Simulation summary

1. orthorhombic Ca1 Rh1 Se3 in No. 63, (001) in-plane biaxial strain of +1%: r²SCAN distance from rhodium to the furthest atom in its first coordination sphere 2.528 Å, out-of-plane strain normal to (001) -0.778 %
2. Sc3CoRh2Pt6 in C2/m, -1.2% biaxial strain in the (001) plane: r²SCAN distance from rhodium to the furthest atom in its first coordination sphere 2.853 Å, out-of-plane strain normal to (001) 0.774 %
3. orthorhombic Co1 Rh3 Sc2 Sn2 in No. 69, +1.5% uniaxial strain parallel to [100]: r²SCAN distance from rhodium to the furthest atom in its first coordination sphere 3.018 Å, average strain perpendicular to the loading direction -0.541 %
4. LaSmRh4Si4 in Cmmm, +0.5% biaxial strain in the (010) plane: PBEsol distance from rhodium to the furthest atom in its first coordination sphere 2.398 Å, out-of-plane strain normal to (010) -0.424 %
5. monoclinic Co4 Rh4 W1 in No. 8, (100) in-plane biaxial strain of +2%: PBEsol distance from rhodium to the furthest atom in its first coordination sphere 2.727 Å, out-of-plane strain normal to (100) -1.192 %
6. orthorhombic Co13 Rh3 in No. 35, (010) in-plane biaxial strain of +1%: PBEsol distance from rhodium to the furthest atom in its first coordination sphere 2.669 Å, out-of-plane strain normal to (010) -0.648 %
7. orthorhombic Al6 Ni1 Rh3 in No. 38: r²SCAN distance from rhodium to the furthest atom in its first coordination sphere 3.085 Å
8. ScRh4In3 in Pmmm, -3% uniaxial strain along [010]: r²SCAN distance from rhodium to the furthest atom in its first coordination sphere 3.429 Å, average strain perpendicular to the loading direction 1.159 %
9. orthorhombic H1 Rh1 S2 in No. 31, (010) in-plane biaxial strain of +0.8%: HSE06+D3 distance from rhodium to the furthest atom in its first coordination sphere 2.388 Å, out-of-plane strain normal to (010) -0.909 %
10. orthorhombic Cu2 Rh5 in No. 71: r²SCAN distance from rhodium to the furthest atom in its first coordination sphere 2.685 Å
11. orthorhombic Ag1 Al2 Cu2 Rh3 in No. 47, -0.8% uniaxial strain parallel to [010]: r²SCAN distance from rhodium to the furthest atom in its first coordination sphere 2.626 Å, average strain perpendicular to the loading direction 0.237 %
12. HfRhP in Pnma: r²SCAN distance from rhodium to the furthest atom in its first coordination sphere 3.060 Å
13. orthorhombic Al6 Co4 Ni1 Rh1 in No. 44, +0.5% uniaxial strain parallel to [001]: PBEsol distance from rhodium to the furthest atom in its first coordination sphere 2.876 Å, average strain perpendicular to the loading direction -0.141 %
14. MgRh4Al3 in Cmmm, +0.5% biaxial strain in the (001) plane: r²SCAN distance from rhodium to the furthest atom in its first coordination sphere 3.115 Å, out-of-plane strain normal to (001) -0.324 %
15. orthorhombic Al5 Co2 Ni2 Rh1 in No. 38, (010) in-plane biaxial strain of -0.5%: r²SCAN distance from rhodium to the furthest atom in its first coordination sphere 2.900 Å, out-of-plane strain normal to (010) 0.295 %
16. RuRhCo6 in Pmm2, +2% biaxial strain in the (001) plane: PBEsol distance from rhodium to the furthest atom in its first coordination sphere 2.601 Å, out-of-plane strain normal to (001) -1.408 %